Simulation summary

We ran DFT (LDA) on LiCa2La3Co3Cu3 (C2) and found that its density of states within about 0.4 eV of the Fermi energy is 0.724 states/eV per atom.

When Cs4TlF5 (I4) is calculated with hybrid DFT (HSE06), the calculated minimum direct energy gap is 5.990 eV.

When NaCuS (P63/mmc) is calculated with PET-OMat-S (machine-learned potential), the G_VRH is 23.88 GPa, the polycrystalline Young's modulus (Hill) is 61.25 GPa, the elastic constant C11 is 133.6 GPa, the elastic constant C12 is 63.48 GPa, the elastic constant C13 is 18.72 GPa and the elastic constant C33 is 42.35 GPa.

We ran DFT (r2SCAN) on CsTlK2I4 (P2/m) and found that its average volume per atom is 47.9 Å³ per atom.